Simulation summary

Calculations on trigonal IrCu2 in P-3m1, #164 with HISS yield a theoretical band gap of 0.00 eV. Calculations on CsKAuSb in P21/m with DD-PBE0 yield a theoretical band gap of 1.32 eV. Calculations on rhombohedral Ge3Si in R-3m, #166 with HSE06 yield a theoretical band gap of 0.94 eV. Calculations on Mo3TiC2Ge2 in P3m1 (on the lattice of Nb3TiC2Ge2) with HSE06 yield a theoretical band gap of 0.00 eV. Calculations on tetragonal MoNi in P4/nmm, #129 with PBEsol yield a theoretical band gap of 0.00 eV. Measurements on AgInS2 (I-42d) find a band gap of 1.87 eV (chalcopyrite, 300 K). Calculations on tetragonal silver indium disulfide with r2SCAN yield a theoretical band gap of 0.75 eV. With HSE06, we obtain for tetragonal InMg in P4/mmm, #123 a theoretical band gap of 0.00 eV. With HISS, we obtain for triclinic NaSeO4 in P-1, #2 a theoretical band gap of 6.97 eV. With HSEsol, we obtain for triclinic PdAu4Sn in P-1, #2 a theoretical band gap of 0.00 eV. Calculations on BaMg2SeS2 in Immm (+3% uniaxial strain along [001], other dimensions held) with PBEsol yield a theoretical band gap of 1.65 eV. With PBEsol, we obtain for rhombohedral In2Al3N5 in R-3m, #166 (uniaxially strained by +2% along [11-20], zero transverse strain) a theoretical band gap of 2.03 eV. Calculations on Ba3In2O5Se in P4/mmm with GW (G₀W₀@HSE06) yield a theoretical band gap of 2.32 eV. As measured, unstrained BaSi2 (orthorhombic) has a band gap of 1.3 eV (polycrystal, resistivity vs temperature). With HSEsol, we obtain for EuGe2-type barium silicide (under biaxial strain of +1.5% in the (10-10) plane) a theoretical band gap of 0.00 eV. Calculations on monoclinic RbKS5 in Cm, #8 with HISS yield a theoretical band gap of 3.07 eV. Calculations on hexagonal Sr3Ca3As4P2 in P-62m, #189 with HISS+SOC yield a theoretical band gap of 0.94 eV. Calculations on SnGeSeTe in R3m (+1.5% biaxial strain in the (0001) plane) with HSE06 yield a theoretical band gap of 0.73 eV.